{"compound": "H2CdGeO4", "space_group": "Pm", "method": "HSE06@PBE", "theoretical electronic band gap [eV]": 3.05}
{"compound": "CaMgNH", "space_group": "I41md", "method": "DFT (LDA)", "remark": "doubtful", "directionally averaged hole effective mass (harmonic mean) [m_e]": 1.334}
{"compound": "TaTiCN", "space_group": "P4/mmm", "method": "PET-MAD-S 1.6 (machine-learned potential)", "remark": "without LO-TO splitting", "ω_max(Γ) [cm-1]": 594}
{"compound": "Cd7Al", "space_group": "P4/mmm", "method": "DFT-PBEsol", "average DOS within approximately ±0.2 eV of the Fermi level [states/eV per atom]": 0.341, "C11 [GPa]": 85.77, "C12 [GPa]": 48.35, "C13 [GPa]": 46.21, "C33 [GPa]": 91.13, "C44 [GPa]": -1.35}
{"compound": "CuAu-type MgIn", "system": "-2% biaxial strain in the (110) plane", "method": "revTPSS", "average DOS within approximately ±0.2 eV of the Fermi level [states/eV per atom]": 0.384, "mean carrier speed at the Fermi energy [10⁵ m/s]": 12.93, "half-trace of the in-plane stress tensor (compression negative) [GPa]": -1.952}
{"compound": "WRu", "space_group": "P-6m2", "method": "DFT-PBEsol", "remark": "without LO-TO splitting", "ω_max(Γ) [cm-1]": 168}
{"compound": "Al2Se3", "space_group": "C2/m", "method": "PW91", "theoretical electronic band gap [eV]": 0.73, "measured": "Al2Se3 (defect wurtzite, P63mc): band gap 3.1 eV (300 K)"}
{"compound": "TaVSe5", "space_group": "Pm", "method": "PBE+D3(BJ)", "unit cell dimension a [Å]": 6.391, "lattice parameter b [Å]": 3.758, "c lattice constant [Å]": 8.451, "ρ [g cm⁻³]": 5.433, "mean distance to the closest neighbouring atom [Å]": 2.317, "conventional-cell β [deg]": 109.3}